Computed values

compound	space group	system	theory	remark	net moment [μB/atom]	measured
Mn₂CoN	P6̄m2, No. 187	in the unit cell of Mn₂IrN	r²SCAN+rVV10	-	1.88	-
TiOsFeAl	F4̄3m, No. 216	-	OFR2	-	0.21	-
UNCl	P4/nmm	+3% uniaxial strain along [001], other dimensions held	optB86b-vdW+U+SOC	-	0.50	-
O	P42/mnm	at 1.5 GPa	r2SCAN	-	1.00	-
Mn₂GeBr₆	P3̄1m, No. 162	-	SOGGA11-X	-	1.11	-
UNiSb	P6₃/mmc, No. 194	-	LDA	-	0.56	-
Mn2AgSnTe4	I-42m	-	r2SCAN	doubtful	0.00	-
MnRhNiAl	Pmmm, No. 47	-	LDA	-	1.08	-
C4H12Br4FeP	F-43m	-	LDA	-	0.23	-
NiCu3O6	Cmmm	-	AM05	-	0.14	-
Fe3Co	Immm	-	PBEsol	-	2.33	Fe3Co (phase not stated): saturation moment per atom = 2.5 μB (approximate peak value of Fe-Co alloys near this composition)
Co₄Ni₃Ir	P2/m, No. 10	-	SCAN+rVV10	-	1.21	-
UPtAs₂	P4/nmm, No. 129	-	PBEsol	-	0.27	-
FePd6Ni2	Fmmm	+2.4% biaxial strain in the (001) plane	r2SCAN	-	0.78	-
Ca₃NiN₂O	P4/mmm, No. 123	-	r2SCAN	not the ground state	0.29	-
Mn₃CoAl₄	P4/mmm, No. 123	-	r2SCAN	-	0.98	-